{"formula": "Sc0.5Si0.5O1.27N0.32/GaN gate stack", "xc": "DFT-r2SCAN", "remark": "a learned potential made the glass", "insulator density [g/cm³]": 3.013, "insulator's optical permittivity": 3.378}
{"formula": "amorphous Al0.5Ti0.5O1.5N0.17 on 3C-SiC", "xc": "DFT-r2SCAN", "remark": "a learned potential made the glass; this method failed its lab check", "insulator density [g/cm³]": 3.185, "insulator's optical permittivity": 3.924}